Calculated properties

RPBE//r²SCAN+rVV10 gives an inhibitor layer of imidazole (bound by imidazole → C3H3N2* + ½ H2) on bare Ru(0001) (1.57 nm² cell) (remark: r2SCAN+rVV10 missed its lab check on layers' densities and losses; this form may be reached only by further steps) a θ_sat, until sites run out or further molecules gain over 1.5 eV less than the first of 4.4 molecules per nm². transition-state theory on rev-vdW-DF2//r²SCAN+rVV10 predicts that the reaction Y(MeCp)3 → C18H20Y* + H* (by C-H scission, on the surface's metal atoms; Y(MeCp)3 = tris(methylcyclopentadienyl)yttrium) at a full inhibitor layer of butanethiol (bound by BuSH → C4H9S* + ½ H2; 5.6 per nm²) on TiN (100), bare (lateral cell area 1.78 nm², under 10 Pa of gas) (remark: not checked against measurements; from a constrained structure, not a true saddle; its electronic state is in doubt; the inhibitors move aside, over an unknown barrier; the reference layer relaxed to a lower form; with estimated vibrations) has a base-10 logarithm of the unimolecular rate constant from the adsorbed state in s⁻¹ at 250 °C of -39.1.